Computed values

r2SCAN gives EuCo2Al9 in P6/mmm a formation energy of -0.40 eV per atom.

r2SCAN+D4 predicts that Li4BiSe2I3 in P3m1 has a density of 5.02 g/cm³ and an energy above competing phases of 23 meV/atom.